With HSE06-D3(BJ)//r²SCAN+rVV10 with a ωB97M-V cluster correction, we obtain for the reaction O-TaCl3(OH)* + H2O → O-TaCl2(OH)2* + HCl (co-reactant's ligand exchange; following O-H* + TaCl5 → O-TaCl4* + HCl and then O-TaCl4* + H2O → O-TaCl3(OH)* + HCl; the grafted Ta is bonded to one O and one OH of the surface) on α-cristobalite SiO2(101) at a hydroxyl coverage of 4.9 nm⁻² (one OH per silanol Si) (1.63 nm² surface cell) (remark: r2SCAN+rVV10 missed its lab check on barriers; no saddle was found) an activation barrier (from the adsorbed state) of 1.10 eV and an overall barrier (largest rise from any state to a later one, desorption included) of 1.10 eV.

With r²SCAN+rVV10, we obtain for the etch step (*Ge)GeH2F + HCl(g) → *GeH + GeH2ClF(g) (HCl breaking the last Ge-Ge back bond) on Ge(111) surface with each topmost Ge atom bonded to one H atom (1.25 nm² supercell) (remark: this method missed its lab check on barriers) an activation barrier (from the adsorbed state) of 1.36 eV, a transition-state energy (relative to the separated reactants) of 1.05 eV and a reverse barrier (from the adsorbed products) of 1.40 eV.